formula	space group	system	method	remark	result
alpha-cristobalite SiO2 (101) surface carrying 4.9 × 10¹⁴ single silanols/cm²	-	band of the O-H stretch of weakly hydrogen-bonded OH bonded to Si (the highest in wavenumber of 3 such; one mode per cell) at the reacting site after the step O-H* + HfCp2Cl2 → O-Hf(C5H5)2Cl* + HCl, cell area 1.6 nm²	DFT (PBEsol)	such values missed their lab check in r2SCAN+rVV10; the product may have lower forms	ν̃_harm 3642 cm^-1
zincblende zinc monoselenide	F-43m	Ge_Zn, charge +2, atom: Zn with 4 Se at 2.42 to 2.57 Å, 4.1 Å from the defect	r2SCAN meta-GGA	-	net Bader charge on Zn in the ground state 0.81 e; shift in the QTAIM atomic charge of Zn from its value in the defect-free crystal 0.00 e
a-Hf2Si2O5N2	-	reaction Hf-O + HBr → Hf-Br + H-O of one molecule with one Hf-O bond, at one 2.05 Å bond picked for a low transition state, with the attacked Hf bonded to 4 O and 1 N, and the leaving O to 1 Si and 1 Hf at an angle of 139° to the bond	PBE0-D3(BJ) on r2SCAN+rVV10 geometries	a learned potential made the glass; the molecule splits at another bond first; the attacked bond doesn't fully break	theoretical cell bandgap at the Γ point after the reaction 4.46 eV
reaction Ni(CH2CHCH2)(Cp)* → Ni(CH2CHCH)(Cp)* + H* on Si-terminated NiSi2(111) precovered with 5.2 CH3 per nm²	-	surface cell area 1.15 nm²	harmonic transition-state theory on rev-vdW-DF2	this method missed its lab check on clean surfaces' barriers; may be too fast, as any rise to the separated fragments isn't counted	log10(k1/s⁻¹), forward step, T = 200 °C 1.9; log10(k1/s⁻¹), forward step, T = 300 °C 3.9; log10(k1/s⁻¹), forward step, T = 400 °C 5.4; log10(reaction probability per collision from the gas) at 300 °C, site blocking by the layer ignored -9.4
amorphous Ta2O5 between TiN(001) electrodes with 5.2 more O per nm²	-	Ti atom (bonded to 6 N at 1.77 to 2.42 Å; bonded to the added N; 0.3 Å outside the electrode's outer plane) at N on O's site (2.0 Å into the amorphous Ta2O5 from the electrode's outer plane) in a stack	LAK ΔSCF on r2SCAN geometries	atoms' shifts narrowly missed their lab check; one small model of the interface	Ti 2p core-level shift relative to the same atom in the defect-free structure -0.56 eV
a 4-atom Mg cluster on Si(100)-(2×1), with one H on each dimer atom	-	-	r2SCAN+rVV10	this method missed its lab check; reactions weren't searched for, so a lower one may exist	energy of a surface-bond-breaking form relative to the ground-state intact form -0.65 eV
interstitial C near the interface of Al2O3 on 4H-SiC(0001)	-	1.7 Å into the amorphous Al2O3 from interface 2, the C face, (000-1), of 4H-SiC against Al2O3, bonded to 1 Al + 2 O at charge 0, bonded to 2 Al + 1 O at charge -4	r2SCAN meta-GGA	one site in one model; the glass itself may hold the carrier; includes a wider rearrangement of the stack; involves a charge that breaks a bond of the interface's own; the defect moves or rebonds away from this site; not converged with the cell's size; the same calculation in HSE06 missed its lab check	(-2/-4) charge transition level above the VBM of 4H-SiC 2.29 eV
zirconium(IV) carbide	Fm-3m	Sb_Zr, element-rich limits at μi = μi(pure element) or where a vacancy formation energy reaches zero, other compounds neglected	optB86b-vdW on r2SCAN geometries	not checked against measurements	solution energy of Sb under Zr-rich conditions, relative to bulk Sb 5.79 eV; solution energy of Sb under C-rich conditions, relative to bulk Sb 4.60 eV
CH3 adsorbed on Si-terminated PtSi(011) (axes b < a < c) precovered with 15.8 Si per nm²	-	surface cell area 1.58 nm²	rev-vdW-DF2	the surface itself rearranges; the layer rearranges into a lower form than its reference; the search may have missed a lower arrangement of the layer	net adsorbate charge (Bader partitioning of the electron density) -0.63 e; adsorption-induced work function change -0.09 eV; highest harmonic vibrational frequency of the adsorbate 3026 cm^-1
uncovered (111) face of iridium	-	surface Ir atom (bonded to 9 Ir, and to 2 O of the adsorbate; 0.1 Å above the adsorbate-free surface's top heavy atom) beside the adsorbed product of the step O2 → O* + O* (O2 dissociates at its O-O bond), areal coverage of 0.98 per square nanometer	RPBE ΔSCF on r2SCAN+rVV10 geometries	the product may have lower forms	Ir 4f7/2 core-level binding energy (CLBE, Fermi-level reference, aligned to one measured peak) 60.82 eV; binding energy offset of the iridium 4f7/2 photoemission peak from the substrate's own peak 0.01 eV
single Ta adatom on 3% biaxially tensile-strained Ru(0001)	-	-	transition-state theory on RPBE with r2SCAN+rVV10's prefactor	not checked against measurements	jump rate per path along the easiest diffusion direction at 25 °C 21000 s⁻¹; jump rate per path along the easiest diffusion direction at 100 °C 850000 s⁻¹; jump rate per path along the easiest diffusion direction at 250 °C 5.8e+07 s⁻¹; jump rate per path along the easiest diffusion direction at 400 °C 6e+08 s⁻¹
amorphous phase of In-Ga-Zn-O with 4:1:1 cation stoichiometry	-	hydroxyl's O at interstitial H (charge -1; with two electrons trapped on metals)	HSE06 on r2SCAN geometries	such values missed their lab check; a learned potential made the glass; some sites may ionize in a larger cell; some sites aren't minima in HSE06; most sites include a lasting rearrangement of the glass; most sites are probably less stable than at charge +1	¹⁷O C_Q magnitude (mean of 30 sites) 5.51 MHz; lower end of the range of ¹⁷O C_Q magnitudes across 30 sites 2.78 MHz; highest absolute value of C_Q(¹⁷O) across 30 sites 7.40 MHz; standard deviation (1σ) of the magnitude of the ¹⁷O quadrupolar coupling constant C_Q over 30 sites 1.18 MHz; average absolute quadrupolar coupling constant C_Q of O-17, 7 sites bonded to 2 In 5.35 MHz; mean abs(C_Q) of ¹⁷O bonded to 2 In and 1 Zn (7 sites) 5.16 MHz
WC	P-6m2	Pd migration by the vacancy mechanism, on C's site, paired with a vacancy of C	optB86b-vdW on r2SCAN geometries	not checked against measurements; an upper bound; activation energies built on it missed their lab check	migration barrier within the (001) plane 3.61 eV; upper bound on the migration barrier for three-dimensional diffusion 5.02 eV; energy of the highest solute–vacancy exchange transition state above the lowest-energy solute–vacancy pair 1.47 eV
β-trisilicon tetranitride	P6_3/m	Ti_Si-Mg_Si associate, N↑ − N↓ equivalent to 0 μB at q = -2 and 1 μB at q = -3	HISS	the pair isn't bound at some charges; such values missed their lab check	vertical emission energy for recombination of a conduction band electron with the defect in charge state -2 0.58 eV; optical ionization energy (vertical) for electron detrapping from charge -3 2.21 eV; vertical transition energy for radiative hole capture, initial charge state -3 4.41 eV; E_opt (vertical), hole photoionization to the valence band from charge -2 6.04 eV
Mo substitution for Ti at the (131) TB of C54 TiSi2	-	lowest-energy configuration, one solute atom per 0.73 nm² of boundary, a the shortest and c the longest lattice vector	r2SCAN meta-GGA	-	minimum Mo-Si distance from the solute 2.54 angstrom; minimum Mo-Ti distance from the solute 3.16 angstrom; Q_Bader(Mo solute) 0.23 e; Mo solute Voronoi volume 14.0 Å³
slab model of the monoclinic Hf0.5Zr0.5O2 (001) surface (P21/c, free-standing, 6 cation layers)	-	Hf–Zr plane-alternated film, 2×1 periodicity, bare, 2 Sc_Hf and 1 V_O per cell of area 53 Å², dopants in the surface cation layer on the lower-vacuum-level side of the undoped film	one-shot HSE06 on r2SCAN+rVV10 orbitals and geometries	the same calculation in r2SCAN+rVV10 missed its lab check	E_seg relative to the middle of the film (negative means favorable) -0.818 eV per Sc
gaseous LaMeCl2	-	name: dichloro(methyl)lanthanum	binary-encounter-Bethe (BEB) theory on G0W0 levels//ωB97X-D3(BJ)	not checked against measurements	total cross section for ionization by electron impact at 10 eV 0.168 Å²; total cross section for ionization by electron impact at 12 eV 0.964 Å²; total cross section for ionization by electron impact at 15 eV 3.74 Å²; total cross section for ionization by electron impact at 20 eV 7.72 Å²; total cross section for ionization by electron impact at 30 eV 12.6 Å²; total cross section for ionization by electron impact at 50 eV 16.2 Å²
sublimation Al2(C8H18As)2(Et)4(s) → Al2(C8H18As)2(Et)4(g) (C8H18As has SMILES CC(C)(C)[As-]C(C)(C)C)	-	hypothetical P2/c molecular crystal with 2 formula units in the primitive cell, packing taken from the In analog	PBE0-D4//rev-vdW-DF2	the same calculation in rev-vdW-DF2 missed its lab check on differences between like compounds	sublimation energy excluding zero-point and thermal contributions 122.2 kJ/mol; enthalpy of sublimation at 298 K, estimated as the static sublimation energy minus 2RT 117.2 kJ/mol; dispersion component (D4) of the static energy of sublimation 150.0 kJ/mol
H_i near the a-HfO2/a-SiO2 interface	-	host a-SiO2, depth from interface 1: 3.4 Å, bonded neighbors: 1 O at q = +1, 1 Si at q = -1	HSE06 hybrid DFT	one site in one model	net spin moment, q = 0 1 μB; nearest-neighbour distance of the H atom (H–Si), q = 0 1.796 angstrom; Q(H) from IAO analysis, charge state 0 0.08 e; maximum Hirshfeld spin moment on a single atom (H), charge state 0 0.45 μB
an N vacancy near the interface of pseudomorphic Al0.5Ga0.5N on GaN(0001)	-	1.6 Å into the GaN from interface 1, the Ga face, (0001), of GaN against Al0.5Ga0.5N, at a site bonded to 4 Ga, Fermi level at the VBM of GaN, against N2 molecules	HISS	one site in one model; not checked against measurements	formation energy (q = +3) -0.68 eV; formation energy (q = +2) 0.22 eV; formation energy (q = +1) 1.08 eV; formation energy (q = 0) 4.71 eV; formation energy (q = -1) 8.39 eV
hafnium zirconate	Pc	W_Hf-Al_Zr associate, polar orthorhombic phase, Hf and Zr in alternate (001) planes, charge -2, spin 3/2, about C1 symmetry, nucleus: Zr with 7 O at 2.05 to 2.24 Å, 3.42 Å from the atom with the most spin	DD-PBE0 on HSE06 geometries	hardly checked against measurements for such a metal; the isotropic part is numerically unsure by about 3 MHz; the isotropic part lacks core polarization	a_iso(⁹¹Zr) -5.72 MHz
rutile SnO2	P42/mnm	In on Sn's site next to Nb on Sn's site, charge +1, spin 1/2, about Cs symmetry, nucleus: In with 6 O at 2.09 to 2.28 Å, part of the defect, 2.28 Å from the atom with the most spin	r2SCAN on HSE06 geometries	-	¹¹⁵In nuclear quadrupole coupling constant 195 MHz; spin density integrated over the atom's Voronoi cell -0.005 electrons
amorphous phase of In-Ga-Zn-O with 1:1:2 cation stoichiometry	-	Zn atom (bonded to 3 O; to 4 O without the defect; 2.68 Å from the defect) at an O vacancy (charge 0; the missing O was bonded to 1 In, 1 Ga and 2 Zn; nearest metals Ga at 1.6 Å, In at 1.6 Å, Zn at 2.7 Å, Zn at 2.9 Å and Ga at 3.1 Å)	LAK on r2SCAN geometries	such values missed their lab check; a learned potential made the glass	⁶⁷Zn quadrupolar coupling constant C_Q 55.4 MHz
cubic aluminium arsenide	-	He interstitial migration, path: the lowest for long-range travel, charge 0	DFT (PBEsol)	not checked against measurements	minimum eigenvalue of ΔPij = Pij(saddle) − ⟨Pij(ground state)⟩, averaged over orientations, P being the elastic dipole tensor (positive for expansion) -2.0 eV; ΔP2 (ΔP1 ≤ ΔP2 ≤ ΔP3), principal values of the saddle-point elastic dipole minus the orientation-averaged ground-state dipole, positive = expansive 2.8 eV; ΔP_max, largest principal elastic dipole of the transition state after subtracting the orientation-averaged ground-state dipole (positive for dilatation of the crystal) 2.8 eV
surface-bound CH2NCH2 on aluminum-terminated Ni2Al3(10-11)	-	-	rev-vdW-DF2	this method missed its lab check	energy of formation from CH4(g), NH3(g) and H2(g) 1.25 eV
bilayer of H-MoSeTe (Te-Mo-Se from the bottom) on H-MoSeTe (Se-Mo-Te from the bottom) in AbA BaB stacking	-	stacking listed bottom to top, anions in uppercase	rev-vdW-DF2	not checked against measurements	rigid-layer shear (C) mode frequency 19.6 cm^-1; rigid-layer LBM frequency 27.9 cm^-1
wurtzite aluminium nitride	P6_3mc	N_i-Sc_Al associate, charge 0, spin 1/2, about Cs symmetry, nucleus: Al with 5 N at 1.88 to 2.03 Å, 2.01 Å from the atom with the most spin	DD-PBE0 on HSE06 geometries	-	²⁷Al CQ 11.6 MHz; spin density integrated over the atom's Voronoi cell 0.021 electrons
gas-phase dissociation CoCp(CO)(SMe2) → Co(CO)(SMe2) + Cp	-	-	PBE0-D3(BJ)//ωB97X-D3(BJ)	not checked against measurements; the double hybrid and the other functionals disagree; a ground state's spin is unsure	dissociation energy at 0 K 3.03 eV
bare 4H-SiC(11-20)	-	etch step CCl4(g) → CCl3 (on 1 Si) + Cl (on 1 Si), where the CCl3 is held only through its Cl, with no bond from its C to the surface (CCl4 breaking its C-Cl bond), 1.07 nm² cell	rev-vdW-DF2//r2SCAN+rVV10	not checked against measurements; a far lower form of the product probably exists	reaction energy from the separated reactants to the product -0.84 eV
lead zirconate titanate 50/50	R3m	Fe_Ti	r2SCAN meta-GGA	-	Fe–O nearest-neighbour bond length for charge +1 1.81 angstrom; Δr(Fe) from the lattice site, q = +1 0.08 angstrom; Fe–O nearest-neighbour bond length for charge -1 1.94 angstrom; Δr(Fe) from the lattice site, q = -1 0.03 angstrom; Fe–O nearest-neighbour bond length for charge -2 2.03 angstrom; Δr(Fe) from the lattice site, q = -2 0.04 angstrom
the reaction SiH4* → SiH3* + H* on Si-terminated CoSi2(111) precovered with 1.8 PF3 per nm²	-	1.12 nm² cell	RPBE//rev-vdW-DF2	-	Ea,rev (from separately adsorbed products) 1.32 eV; apparent activation energy relative to the gas-phase reactant 0.76 eV
bare (101)-oriented anatase TiO2 substrate	-	ordered monolayer of the sulfonic acid C10H5F17O3S (R-SO3H → RSO3* + H*, R = 1H,1H,2H,2H-perfluorodecyl, H* on a surface anion), grafting density 2.58 molecules/nm², 1 per simulation cell	rev-vdW-DF2	-	number of gauche dihedrals in the tail chains 0 per cell; mean number of surface anchoring bonds 2 per molecule; bond length ⟨r(O_mol–Ti_surf)⟩ 2.11 angstrom